Computed values

[binary-encounter-Bethe (BEB) theory on G0W0 levels//ωB97X-D3(BJ)] gaseous BrF3, name: bromine trifluoride (remark: not checked against measurements): electron-impact total ionization cross section (TICS) at 200 eV = 6.39 Å², electron-impact total ionization cross section (TICS) at 500 eV = 4.14 Å², electron-impact total ionization cross section (TICS) at 1000 eV = 2.62 Å²
[ωB97M-V/SMD//B3LYP-D4 with no outer waters] reaction of [Hf(OH)4(H2O)2] with C5H9NO2 in water to give [Hf(C5H9NO2)(OH)4(H2O)] and H2O, ligand, in any protonation state: L-prolinate (remark: not checked against measurements, and ωB97M-V/SMD's mean absolute error on binding constants is 9.3 log units): decadic logarithm of Keq at 25 °C = 3.1, standard Gibbs free energy of reaction at 25 °C = -17.7 kJ mol⁻¹
[r2SCAN+rVV10] SiO2 (amorphous, surface OH: 4.1 nm⁻²), band of the Mo-Cl stretch of Cl bonded to Mo (one mode per cell) at the reacting site after the step O-H* + O-MoCl4* → (O)2MoCl3* + HCl (earlier: MoCl5 binds at O-H and loses Cl as HCl), simulation cell of 1.5 nm² (remark: such values missed their lab check in r2SCAN+rVV10; one small patch, and a learned potential made the glass; the product may have lower forms; less sure, as it couples to atoms that were held): band position (harmonic approximation) = 420 1/cm, harmonic wavenumber after deuteration (H → D) = 419 1/cm
[HISS] zinc-blende GaP [F-43m], Ir_Ga, total magnetic moment 1 μB for q = +1 and 0 μB for q = 0 (remark: the spin is unsure; this method missed its lab check): donor level (+/0) above Ev = 0.75 eV, donor level (+/0) below Ec = 1.80 eV
[r2SCAN meta-GGA] In at the Rh/α-Al2O3 coincidence phase boundary, (111) plane of Rh against the Al-terminated (0001) plane of α-Al2O3, A = 0.75 nm² per solute, coincidence lattice of 3:1 surface meshes, azimuthal rotation 30°, Al2O3 strained by -2.2% and -2.2% (remark: not checked against measurements; an idealized interface, with no sites tried inside the Al2O3; the cell's two interfaces act on each other across the thin layer; a lower structure may exist; a lower, rearranged form isn't counted; the host has moments that may be an artifact): surface segregation energy, substitutional solute in bulk Rh to the Rh fracture surface, negative if bound = -1.34 eV
[optB88-vdW//rev-vdW-DF2] CH3CHCHCH2/Rh(100) adsorption system (remark: the same calculation in rev-vdW-DF2 missed its lab check): E_f (vs. CH4(g), H2(g)) = 1.95 eV
[r2SCAN meta-GGA] β-Si3N4, B_Si-C_N pair, on N bonded to 3 Si at 1.74 Å on average, magnetization 1 μB per cell at charge -1 and 0 μB per cell at charge -2, not the lowest-energy form at charge -1 (remark: the pair isn't bound at some charges): configuration coordinate displacement ΔQ for the -1/-2 transition = 0.93 amu^½ Å, ΔR_max between charge states -1 and -2 = 0.08 Å
[HSE06 on r2SCAN geometries] amorphous Ga-Zn mixed oxide with a molar Ga-to-Zn ratio of 1:2, O atom (bonded to 1 Ga and 3 Zn; 3.99 Å from the defect) (the higher in coupling of 2 such) at an O vacancy (charge +2; the missing O was bonded to 2 Ga and 1 Zn; nearest metals Zn at 2.8 Å, Ga at 2.9 Å, Ga at 3.0 Å, Zn at 3.0 Å and Ga at 3.3 Å) (remark: such values missed their lab check; a learned potential made the glass; includes a lasting rearrangement of the glass): ¹⁷O quadrupolar coupling constant C_Q = 3.06 MHz
[r2SCAN meta-GGA] amorphous In-Zn mixed oxide with a molar In-to-Zn ratio of 2:1, Zn atom (bonded to 4 O; 3.89 Å from the defect) at interstitial H (charge -1; as H on metal; nearest metals In at 1.8 Å, In at 1.8 Å, In at 3.2 Å, In at 3.5 Å and In at 3.6 Å) (remark: not checked against measurements; a learned potential made the glass; usually not the lowest form at this charge; includes a lasting rearrangement of the glass; without the cell's charged background, about 0.2 eV higher per unit of positive charge; with the core hole its sign may differ): initial-state ΔBE(Zn 1s) vs. the Zn mean in the defect-free film = 0.51 eV, defect-induced initial-state shift in the Zn 1s binding energy of the same atom = -0.02 eV
[ωB97M-V//ωB97X-D3(BJ)] gaseous Mo(SiBrCl2)Br3 (remark: the singlet is spin-contaminated, so the true gap may be twice this): ΔE(triplet → singlet) = 37.3 kJ mol⁻¹
[HSE06 hybrid DFT] interstitial O atom in the vicinity of the SiO2/Si3N4 interface, within amorphous Si3N4, 1.4 Å off interface 2, attached to 2 Si in charge state q = +2, to 2 Si in charge state q = -2 (remark: one site in one model; the defect moves or rebonds away from this site; its depth differs with its charge): net spin moment, q = +2 = 0.00 μB, minimum bond length at the O atom (O–Si bond), charge state +2 = 1.592 Å, partial charge of the oxygen atom from intrinsic atomic orbitals, charge state +2 = -0.89 e
[HSE06 on r2SCAN+rVV10 geometries] wurtzite AlN with Ca on 16.7% of the cation sites and Sn on 16.7% of the cation sites, stress-free, one quasi-random Al32Ca8Sn8N48 cell, lowest unconstrained path found for polarization reversal in 48 formula units (remark: not checked against measurements): ferroelectric switching barrier = 59.8 meV per formula unit